Computed values

δ-titanium hydride was studied in DFT (PBEsol), where its formation energy from the elements equals -0.61 eV per atom. Experimentally, it has a formation enthalpy of -144 kJ/mol (cubic, 298 K).

A sheet of TaMoS4 [Pm] (1 layer) was studied in DFT (PBE), where its density of electronic states g(E) within roughly 0.2 eV on either side of the Fermi level equals 0.457 states/eV per atom.

the TiSnSe₄ (110) surface [Imma, No. 74] (film thickness 8.0 Å) was studied in DFT (PBE), where its specific surface energy equals 0.18 J/m^2.

HfTiZrNbO₈ [P2, No. 3] was studied in WC, where its magnetic moment equals 0.05 Bohr magnetons per atom.